DFT results

Ge₂O₆ScTa (space group Amm2, orthorhombic) by hybrid DFT (HSE06) => calculated lowest direct bandgap 4.296 eV
BrF₂Rb (space group P6₃/mmc, hexagonal), +2% biaxial strain in the (0001) plane, other dimensions held by hybrid DFT (HSE06) => calculated lowest direct bandgap 4.653 eV, strain energy per atom 1.929 meV per atom, mean in-plane stress σ∥ (positive = tensile) 0.524 GPa
ScTaN2O (space group Fmm2) by B3PW91 => calculated lowest direct bandgap 3.138 eV
Al₂AsBiIn₂Sb₂ (space group Fmm2, orthorhombic) by HISS => calculated lowest direct bandgap 1.131 eV, hole conductivity effective mass (directional harmonic mean) 0.142 m₀
HfMgO₅Si (space group Cc, monoclinic) by optB88-vdW => calculated lowest direct bandgap 4.605 eV
HfSeTe (space group F-43m) by HSEsol => calculated lowest direct bandgap 0.209 eV
ordered InP₀.₅As₀.₅ (space group P3m1, trigonal), -1.2% biaxial strain in the (0001) plane by HSEsol => calculated lowest direct bandgap 0.739 eV
GeSi₂ (space group I4̄m2, tetragonal) by DFT-PBEsol => calculated lowest direct bandgap 0.497 eV
cubic sodium sulfide by HSEsol => calculated lowest direct bandgap 3.435 eV
Ba3SeTe2 (space group Immm) by hybrid DFT (HSE06) => calculated lowest direct bandgap 2.671 eV
AuCdCsSe₂ (space group Cmme, orthorhombic), -0.75% biaxial strain in the (001) plane by hybrid DFT (HSE06) => calculated lowest direct bandgap 3.068 eV
Al₂B₃P₅ (space group Imm2, orthorhombic) by SCAN0 => calculated lowest direct bandgap 1.773 eV
Cs6OTe2 (space group P-3m1) by AM05 => calculated lowest direct bandgap 1.822 eV
Al₂SSeTe (space group Cc, monoclinic) by r²SCAN+D3(BJ) => calculated lowest direct bandgap 3.188 eV
CdZn3S2Se2 (space group P3m1) by HSEsol => calculated lowest direct bandgap 2.264 eV
ordered CdS₀.₂₅Se₀.₂₅Te₀.₅ (space group R3m, rhombohedral), +1% biaxial strain in the (0001) plane by DSH+SOC => calculated lowest direct bandgap 0.954 eV